First-principles data

crystal, symmetry, system, theory, result
Ba₃Sb₂, "R3̄c, no. 167", -, r2SCAN+rVV10, cell volume per atom 51 Å³/atom
RbF·2H₂O, "I4/mcm, no. 140", -, DD-r2SCANH with spin-orbit coupling, "DD-r²SCANH direct–fundamental gap difference E_g,dir − E_g 0.00 eV"
CoMnSe₂, "P4̄m2, no. 115", -, HSE06 hybrid DFT, theoretical band gap 1.9 eV
Ra₂MnReO₆, "P6̄m2, no. 187", -, r2SCAN meta-GGA, maximum local moment m_max 2.34 Bohr magnetons; volume magnetization μ_0M 0.00 T
Cs₂TiWN₄, "I4̄, no. 82", -, GGA-PBE, heat of formation -0.8 eV/atom
CuMgI₃, "C222, no. 21", -, r2SCAN+rVV10, cell volume per atom 34 Å³/atom
Co₂Zn₃, "P4₁32, no. 213", -, r2SCAN meta-GGA, maximum local moment m_max 1.68 Bohr magnetons; volume magnetization μ_0M 0.59 T; magnitude of the spin polarization at the Fermi level 30 %; FM stabilisation energy against the most favourable competing order 70 meV per magnetic atom
TaV₃B₄, "Pmm2, no. 25", -, GGA-PBE, theoretical band gap 0.0 eV
Ni₄PdPt, "C2/m, no. 12", -, r2SCAN meta-GGA, magnetization M 0.7 Bohr magnetons per atom
RaVHO₂, "P4/mmm, no. 123", "u: 7.5, double counting: following, kelvin: 600", PBEsol+DMFT at 600 K with U = 7.5 eV, "magnetic-ion character at the poorer band edge in DMFT, set to 0 if gapless or if a wide band determines the gap 84 %"
ordered BiBr₀.₅Cl₂.₅, "P1, no. 1", -, GGA-PBE, density 3.38 g cm⁻³; energy relative to the most stable decomposition products 38 meV atom⁻¹; E_coh per atom 2.66 eV/atom
Li₂MnTeO₆, "Pnn2, no. 34", -, GGA-PBE, heat of formation -1.6 eV/atom
MnAu4, I4/m, -, r2SCAN meta-GGA, rigidity modulus 32 GPa; Young modulus 89 GPa
LiBC, P63/mmc, -, GGA-PBE, cell volume per atom 8 Å³/atom
PtGeTe, "P2₁/c, no. 14", -, r2SCAN+rVV10, density 10.24 g cm⁻³; energy relative to the most stable decomposition products 17 meV atom⁻¹; E_coh per atom 4.72 eV/atom; density of states at the Fermi level 0.055 per eV per atom
RbPbF₃, "P2₁/c, no. 14", -, r2SCAN meta-GGA, magnetization M 0.0 Bohr magnetons per atom